Computed values

We ran PBEsol on interstitial C impurity at a Σ17 asymmetric high-angle grain boundary in bcc Mo (61.9°, (1 -5 5)/(-7 -1 1)) (stability rank 7 (of 64 sites, from the most stable down) by ML interatomic potential, 0.71 solute atoms per nm² of area) (remark: not checked against measurements) and found that its segregation energy E_seg, referenced to the lowest-energy site in bulk Mo (negative means segregation is favorable) is -1.63 eV.